{"formula": "Al₂CS", "sg": "I-42d, tetragonal", "xc": "PET-OMat-S+D3(BJ) (machine-learned potential)", "shear modulus (Hill average) [GPa]": 68.67, "Young's modulus (Hill average) [GPa]": 172.4, "elastic constant C11 [GPa]": 179.3, "elastic constant C12 [GPa]": 82.77, "elastic constant C13 [GPa]": 90.91, "elastic constant C33 [GPa]": 170.5}